Crystal; Space group; System; Method; Remark; Result
Na3SH; Pm-3m; -; PET-OMat-S (machine-learned potential); without LO-TO splitting; highest phonon wavenumber at q = 0 (without LO–TO splitting) 910 cm^-1
SrNiZnGa; R3m; -; r2SCAN; -; min. optical phonon freq. at Γ (imag. as negative) 72.51 cm^-1
Pb3Sn3Se2Te4; C2/m; +3% biaxial strain in the (010) plane, other dimensions held; PBEsol; "doubtful: differences from other cells or methods may come from unequal k-meshes, smearings or other settings; without LO-TO splitting"; highest phonon wavenumber at q = 0 (without LO–TO splitting) 120 cm^-1
ordered In0.5Ga0.5P; Cm, no. 8; -; HISS; -; volume 22.5 Å^3/atom
AlCo7; Fm-3m, no. 225; -; r2SCAN; -; magnetic moment per atom 1.46 μB per atom
GaSb2O4Br; P4/mmm; -; PBEsol; -; CBM effective mass 0.23 m_0
HgBa2Ge; Fm-3m, no. 225; on the lattice of Sr2HgGe; LDA; without LO-TO splitting; highest phonon wavenumber at q = 0 (without LO–TO splitting) 137 cm^-1
InCa3O; Pm-3m, no. 221; -; rMS-RPBEl; -; electronic DOS in a window of about ±0.2 eV centered on the Fermi energy 0.652 states/eV per atom
Sn2PbSrO6; R3, no. 146; +1.6% uniaxial strain along [0001], other dimensions held; PBEsol; -; "elastic strain energy 1.176 meV atom⁻¹; tension-positive uniaxial stress 1.526 GPa"
SnOsMn2; F-43m, no. 216; -; r2SCAN; -; magnetic moment per atom 2.00 μB per atom
CdHg2Te3; Cmc21; -; Stillinger-Weber (force field); -; bulk modulus 42 GPa
Sc3CoIn2; P4/mmm; -2.4% biaxial strain in the (110) plane; BEEF-vdW; -; "spin polarization P close to the Fermi level -2.91 %; largest on-site spin moment 1.074 μ_B; half-trace of the in-plane stress tensor (compression negative) -3.932 GPa"
Sn2CaK2S4; C2/m, no. 12; +3.6% biaxial strain in the (100) plane; MGGAC; -; theoretical min. direct gap 1.615 eV
ordered Ta0.2Nb0.8N; P-6m2, no. 187; -; HISS; -; volume 10.6 Å^3/atom
Zn3MgNa2K2P4; Fmm2, no. 42; -; r2SCAN+D4; -; volume 21.3 Å^3/atom
Cd3HgSn4Se4; P3m1; -; MACE-MPA-0 (machine-learned potential); -; maximum zone-centre phonon frequency ω_max of the modelled cell 140.7 cm^-1
In2PBi; I-42d, no. 122; -; PET-OMAD-S (machine-learned potential); -; volume 30.8 Å^3/atom
AlGa2B2N5; Imm2, no. 44; at 6 GPa; rVV10; -; theoretical VBM–CBM gap 3.01 eV
SnCsFBr2; P21/m, no. 11; at 3 GPa; HSE03+SOC; without LO-TO splitting; highest phonon wavenumber at q = 0 (without LO–TO splitting) 446 cm^-1
CuGaBr4; I-4; -; PET-OMAD-S+D3(BJ) (machine-learned potential); -; "min. optical phonon freq. at Γ (imag. as negative) 43.48 cm^-1; mean phonon thermal conductivity κph at a temperature of 300 K 0.705 W m-1 K-1; lattice thermal conductivity perpendicular to the c axis at 300 K 0.620 W m-1 K-1; phonon thermal conductivity along the c-axis at 300 K 0.874 W m-1 K-1; average lattice thermal conductivity of the isotopically pure crystal at 300 K 0.706 W m-1 K-1"
AlGa2P2As; Cm, no. 8; -0.8% uniaxial strain along [100]; r2SCAN; -; "unit-cell edge length a 20.15 Å; unit-cell parameter b 3.922 Å; lattice parameter c 6.766 Å; ρ 3.988 g/cm^3; mean nearest-neighbor separation 2.375 Å; minimum distance from Al to its nearest neighbors 2.363 Å"
SnKH; P21/m, no. 11; -; HLE17; -; theoretical VBM–CBM gap 0.82 eV
InTe (indium monotelluride); Pnnm, no. 58; -; PBEsol; -; maximum zone-centre phonon frequency ω_max of the modelled cell 180.2 cm^-1
CeNI; P4/nmm, no. 129; -; r2SCAN+D3(BJ); doubtful; CBM effective mass 6.57 m_0
B3PAsSb; P3m1, no. 156; -; LAK; -; hole effective mass (harmonic mean over directions) 0.259 m_0
As2SSe2; R-3m, no. 166; -; MACE-MPA-0+D3(BJ) (machine-learned potential); -; "G_VRH 16.23 GPa; isotropic Young's modulus in the Voigt–Reuss–Hill (VRH) scheme 42.72 GPa; second-order elastic constant C11 90.06 GPa; second-order elastic constant C12 27.74 GPa; second-order elastic constant C13 21.71 GPa; second-order elastic constant C33 46.30 GPa"
Zn3Pt2Sc; P6/mmm, no. 191; -; vdW-DF-C09; -; formation energy from the elements -0.68 eV per atom
Pb5SnTe6; C2/m; -; PET-MAD-S 1.6 (machine-learned potential); -; "G_VRH 20.36 GPa; isotropic Young's modulus in the Voigt–Reuss–Hill (VRH) scheme 51.91 GPa; isotropic Poisson ratio (VRH) 0.275; polycrystalline longitudinal sound velocity 2.928 km/s; vt (polycrystal) 1.631 km/s; Debye temperature derived from elastic moduli 165.7 K"
Al4CdZnO8; C2/m, no. 12; -; PBEsol; doubtful; hole effective mass (harmonic mean over directions) 1.685 m_0
TeS2 (tellurium disulfide); R-3m, no. 166; -2% biaxial strain in the (0001) plane; r2SCAN+D3(BJ); without LO-TO splitting; highest phonon wavenumber at q = 0 (without LO–TO splitting) 315 cm^-1
TaSnAsO6; P312, no. 149; -; HISS; -; volume 11.6 Å^3/atom
GaAl3BAs5; R3m; -; HSE06; without LO-TO splitting; highest phonon wavenumber at q = 0 (without LO–TO splitting) 656 cm^-1